[SOGGA] ScTi₃Co₆Ni₂ (space group R3m, no. 160): total magnetic moment per atom = 0.39 Bohr magnetons per atom
[r2SCAN+rVV10] NbPt2SeS2Te3 (space group Cm): calculated E_g = 0.00 eV